Calculated properties

- Ti3In2 (R-3m): r2SCAN N(E) within ~0.2 eV of E_F 0.687 states/eV per atom, spin polarisation near the Fermi level -31.16 %, maximum site-projected spin moment 0.872 Bohr magnetons
- GaBi2 (I4/mmm), (110) surface, 13.2 Å film: HSE06 N(E) within ~0.2 eV of E_F 0.344 states/eV per atom
- Mg3YSc3 (P63/m, #176), (0001) slab, 7.8 Å thick layer: LDA N(E) within ~0.2 eV of E_F 1.904 states/eV per atom
- Pd5Zn2Al (I4/mmm, #139), (100) slab, 10.0 Å thick layer: HSE06 N(E) within ~0.2 eV of E_F 0.261 states/eV per atom
- ZrAuGa (P63mc, #186), (11-20) slab, 8.7 Å thick layer: optPBE-vdW N(E) within ~0.2 eV of E_F 0.830 states/eV per atom
- SrIrCuZn (R3m, #160), (11-20) slab, 6.4 Å thick layer: r2SCAN+SOC N(E) within ~0.2 eV of E_F 0.495 states/eV per atom
- VPt8, thin (110)-oriented layer, approximately 12 Å thick, with Pd on the outermost Pt sites: r2SCAN N(E) within ~0.2 eV of E_F 1.063 states/eV per atom
- Y5CuGa4 (P4/mmm), (101) surface, 6.8 Å film: r2SCAN N(E) within ~0.2 eV of E_F 0.681 states/eV per atom